| compound | symmetry | system | theory | remark | result | observed |
|---|---|---|---|---|---|---|
| Cs₂SnPbCl₆ | P4/mmm | - | optB88-vdW | - | harmonic mean of the directional hole effective masses 0.147 m_e | - |
| CaB₂PtO₆ | R-3 | - | GGA-PBE | - | harmonic mean of the directional hole effective masses 2.329 m_e | - |
| scandium aluminate | R3c | - | LDA | - | harmonic mean of the directional hole effective masses 1.075 m_e; modulus of rigidity (Hill average) 109.4 GPa; Young's modulus E in the Hill approximation 276.6 GPa; single-crystal elastic constant C11 404.3 GPa; single-crystal elastic constant C12 188.4 GPa | ScAlO3 (perovskite, Pnma): shear modulus = 140 GPa (isotropic aggregate value) |
| MgZnO2 | P-4m2 | - | WC | - | harmonic mean of the directional hole effective masses 0.792 m_e | - |
| ZrSi₂GeO₈ | P-1 | - | r²SCAN | - | harmonic mean of the directional hole effective masses 1.621 m_e | - |
| Cu2CdTiTe4 | I-42m | - | GGA-PBEsol | doubtful: the gap is so narrow that the bands may be inverted | harmonic mean of the directional hole effective masses 0.414 m_e | - |
| CaPdBr₆ | R-3 | - | GGA-PBE | - | harmonic mean of the directional hole effective masses 2.938 m_e; modulus of rigidity (Hill average) 8.95 GPa; Young's modulus E in the Hill approximation 23.36 GPa; single-crystal elastic constant C11 28.49 GPa; single-crystal elastic constant C12 9.46 GPa | - |
| Zn₃SSe₂ | P3m1 | +1% uniaxial strain along [1-100], other dimensions held | GLLB-SC | - | harmonic mean of the directional hole effective masses 0.317 m_e | - |